1. corundum (Al₂O₃), (Ga_{Al}–Ga_{Al}) defect complex, charge +1, spin 1/2, about C1 symmetry, nucleus: O with 2 Al at 1.86 to 1.91 Å and 1 Ga at 2.15 Å, with the most spin: HSE smallest-magnitude principal value of the ¹⁷O hyperfine tensor 53.3 MHz, principal component of A(¹⁷O) with the second-largest magnitude 54.4 MHz, ¹⁷O principal hyperfine coupling constant (largest in magnitude) -253 MHz, core spin-polarisation contribution to A_iso(¹⁷O) 86.4 MHz
2. monoclinic HfO₂ (space group P2₁/c), (S_{O}–Sn_{Hf}) defect complex, charge +1, spin 1/2, on the O site with 3 Hf at a mean 2.08 Å, about C1 symmetry, nucleus: O with 3 Hf at 2.08 to 2.14 Å, 2.97 Å from the atom with the most spin: HSE (remark: this charge is never the stable one) smallest-magnitude principal value of the ¹⁷O hyperfine tensor -2.31 MHz, principal component of A(¹⁷O) with the second-largest magnitude -2.36 MHz, ¹⁷O principal hyperfine coupling constant (largest in magnitude) -16.3 MHz, core spin-polarisation contribution to A_iso(¹⁷O) 3.74 MHz
3. rutile SnO2 (space group P42/mnm), Re on Sn's site, charge +2, spin 1/2, about D2h symmetry, nucleus: O with 1 Re at 1.90 Å and 2 Sn at 2.21 Å, 1.9 Å from the atom with the most spin, mean of 2 alike: HSE smallest-magnitude principal value of the ¹⁷O hyperfine tensor 0.89 MHz, principal component of A(¹⁷O) with the second-largest magnitude -1.37 MHz, ¹⁷O principal hyperfine coupling constant (largest in magnitude) 5.86 MHz, core spin-polarisation contribution to A_iso(¹⁷O) -3.03 MHz
4. anatase TiO2 (space group I41/amd), Co on Ti's site, charge 0, spin 1/2, about C2v symmetry, nucleus: O with 3 Ti at 1.93 to 1.98 Å, 3.83 Å from the atom with the most spin, mean of 4 alike: HSE (remark: a lower, rearranged state exists) smallest-magnitude principal value of the ¹⁷O hyperfine tensor -0.06 MHz, principal component of A(¹⁷O) with the second-largest magnitude -0.16 MHz, ¹⁷O principal hyperfine coupling constant (largest in magnitude) -2.58 MHz, core spin-polarisation contribution to A_iso(¹⁷O) 0.58 MHz
5. monoclinic ZrO₂ (space group P2₁/c), (Ta_{Zr}–Hᵢ) defect complex, charge +1, spin 1/2, about C1 symmetry, nucleus: O with 1 H at 1.92 Å, 1 Ta at 2.06 Å and 2 Zr at 2.10 to 2.17 Å, 2.06 Å from the atom with the most spin: HSE (remark: this charge is never the stable one) smallest-magnitude principal value of the ¹⁷O hyperfine tensor -2.54 MHz, principal component of A(¹⁷O) with the second-largest magnitude 6.35 MHz, ¹⁷O principal hyperfine coupling constant (largest in magnitude) 8.04 MHz, core spin-polarisation contribution to A_iso(¹⁷O) 0.58 MHz
6. argutite (GeO₂), (Al_{Ge}–Ga_{Ge}) defect complex, charge 0, spin 1, about Cs symmetry, nucleus: O with 2 Ge at 1.85 to 1.89 Å and 1 Al at 1.89 Å, 2.68 Å from the atom with the most spin, mean of 2 alike: HSE smallest-magnitude principal value of the ¹⁷O hyperfine tensor -0.28 MHz, principal component of A(¹⁷O) with the second-largest magnitude 1.70 MHz, ¹⁷O principal hyperfine coupling constant (largest in magnitude) -6.95 MHz, core spin-polarisation contribution to A_iso(¹⁷O) 2.66 MHz
7. beta-Ga₂O₃, (Fe_{Ga}–S_{O}) defect complex, charge 0, spin 5/2, on the O site with 3 Ga at a mean 1.91 Å and the Ga site with 6 O at a mean 2.00 Å, about C1 symmetry, nucleus: O with 3 Ga at 1.86 to 2.10 Å and 1 Fe at 2.15 Å, 2.15 Å from the atom with the most spin: HSE smallest-magnitude principal value of the ¹⁷O hyperfine tensor -7.62 MHz, principal component of A(¹⁷O) with the second-largest magnitude -7.83 MHz, ¹⁷O principal hyperfine coupling constant (largest in magnitude) -15.4 MHz, core spin-polarisation contribution to A_iso(¹⁷O) 1.82 MHz
8. HfZrO₄ (space group Pc), (Si_{Hf}–Hᵢ) defect complex, polar orthorhombic phase, Hf and Zr in alternate (001) planes, charge 0, spin 1/2, about C1 symmetry, nucleus: O with 1 Si at 1.66 Å and 2 Zr at 2.10 to 2.28 Å, 1.66 Å from the atom with the most spin: HSE (remark: this charge is never the stable one) smallest-magnitude principal value of the ¹⁷O hyperfine tensor -30.4 MHz, principal component of A(¹⁷O) with the second-largest magnitude -30.9 MHz, ¹⁷O principal hyperfine coupling constant (largest in magnitude) -58.0 MHz, core spin-polarisation contribution to A_iso(¹⁷O) 6.63 MHz